First-principles data

Formula & Case & Method & Remark & Distance between Re and its nearest neighbor F in the -2 charge state [Å] & Magnitude of the Re displacement from its lattice site for defect charge -2 [Å] & Distance between Re and its nearest neighbor F in the -3 charge state [Å] & Magnitude of the Re displacement from its lattice site for defect charge -3 [Å] & Distance between Re and its nearest neighbor F in the -4 charge state [Å] & Magnitude of the Re displacement from its lattice site for defect charge -4 [Å] \\
\hline
alpha-AlF$_{3}$ & rhenium-for-aluminum substitution (ReAl) & DD-RSH-CAM & this charge state isn't settled & 1.91 & 1.05 & 1.93 & 1.07 & 2.07 & 0.48 \\